Simulation summary

Hf2TiZrO8 in Amm2 by PET-MAD-S 1.6 (machine-learned potential) => average volume per atom 10.9 Å³/atom
Hf5CN4 in I4/m, No. 87, neutral N vacancy defect, 30 atoms/cell by DFT (PBEsol) => mean outward relaxation of the nearest neighbours around the defect 0.053 Å, largest atomic shift in the host crystal 0.067 Å
WMoN2 in P3m1, No. 156, neutral N vacancy defect (next to 3 Mo and 1 W), 36 atoms/cell by r2SCAN+SOC => density of states within about 0.4 eV of the Fermi energy 0.635 states/eV per atom
CdSn5O6 in Pm, No. 6 by PBE+D3(BJ) => density of states within about 0.4 eV of the Fermi energy 0.103 states/eV per atom
GaVC2 in P6_3mc, No. 186 by PET-MAD-S 1.6 (machine-learned potential) => B_0 163 GPa
Ge3Si3N8 in Pm, No. 6, Al dopant on a Ge site (site 2 of 3), 1 of 6 replaced by DFT (PBEsol) => lattice constant a 7.867 Å, b-axis lattice constant 2.986 Å, c-axis lattice parameter 7.828 Å, avg. dopant–NN distance (4 neighbors) 1.836 Å, volume change per atom 0.308 %
Mg2ZnO3 in P2_1/m, No. 11 by PBE0@PBE => calculated band gap 5.68 eV
chromium tribromide, nanosheet by HSEsol => ionization energy 7.53 eV
Ni2CuIn3 in Cmmm, No. 65 by PET-OMat-S (machine-learned potential) => average volume per atom 18.0 Å³/atom
NiCu3Al4 in Pmmm, No. 47, neutral Cu vacancy defect (8-fold site), 32 atoms/cell by DFT (PBEsol) => density of states within about 0.4 eV of the Fermi energy 0.217 states/eV per atom
Cd2Sn2As3P in C2 by DFT (PBEsol) => average volume per atom 27.2 Å³/atom
Janus PtSSe, nanosheet, 5-layer by PBE+D3(BJ) => energy of cleavage 0.75 J m⁻²
PtZnAl4 in I422, (100) surface, 9.2 Å film by DFT-LDA => specific surface energy 1.29 J m⁻²
Ba2CuO3 in Immm, No. 71, (001)-oriented surface, 6.5 Å thick film by MACE-MPA-0 (machine-learned potential) => specific surface energy 0.42 J m⁻²
TaAl in Cmmm, No. 65 by DFT (PBE) => formation energy from the elements -0.23 eV per atom [experiment: TaAl (phase not stated): formation enthalpy -19.2 kcal/mol (298 K)]
RhO2 in P42/mnm, (110) surface, 12.7 Å film by r2SCAN meta-GGA => specific surface energy 1.48 J m⁻²
hcp Co in P63/mmc by PBE+D2 => total magnetic moment per atom 1.58 Bohr magnetons per atom [experiment: saturation moment per atom 1.72 μB (bulk)]
CrTiS4 in Cmmm, No. 65, neutral Cr vacancy defect, 24 atoms/cell by revPBE => density of states within about 0.4 eV of the Fermi energy 0.511 states/eV per atom, degree of spin polarisation around E_F 49.13 %, M_tot per cell 2.758 μ_B, largest local magnetic moment (spin contribution) 2.246 μ_B
SnSi7C8 in R3m, No. 160 by DFT-LDA => calculated maximum gap around the Fermi energy 0.351 eV, calculated ε(lowest unoccupied) − ε(highest occupied) 0.351 eV
InGaN2 in P-4m2, No. 115 by DFT (PBEsol) => lattice constant a 3.336 Å, c-axis lattice parameter 4.785 Å, volumetric mass density 6.627 g/cc, average nearest-neighbor distance 2.014 Å, average bond length from N to its 4 closest atoms 2.056 Å
SnPtS2Se2 in Pm, No. 6, nanosheet, layer count 1 by DFT-LDA (remark: doubtful) => EA 5.27 eV
Al2PAs in R3m, No. 160, (11-20)-oriented surface, 5.9 Å thick film by r2SCAN meta-GGA => ionization energy 5.67 eV
GaAl3B2As6 in P1, No. 1 by HSE06@PBE => calculated band gap 1.37 eV
Ni2CuZn in Fm-3m, No. 225, (110)-oriented surface, 8.1 Å thick film by DFT (PBE) => electron work function 4.73 eV